Q: What does hybrid DFT (HSE06) give for CdLaPS [R-3m, no. 166] (applied [0001]–[1-100] shear of +1.8%)?
A: The theoretical VBM–CBM gap is 1.17 eV.

Task: estimate the DFT (r2SCAN) result for VFePd4 [Cmmm] (remark: doubtful).
Answer: theoretical VBM–CBM gap 0.00 eV

Task: estimate the rMS-RPBEl result for CoNiCu [P3m1] (at 12 GPa).
Answer: theoretical VBM–CBM gap 0.00 eV

Q: What does PBEsol0 give for Cd5HgS4Te2 [P3m1, no. 156]?
A: The theoretical VBM–CBM gap is 1.05 eV.